compound & symmetry & theory & remark & total-energy difference E − E_P$\bar{3}$1m [meV/atom] \\
\hline
AgCu$_{8}$ intermetallic & R$\bar{3}$, #148 & OFR2 & doubtful: it includes the strain energy of another functional's geometry & 1.82 \\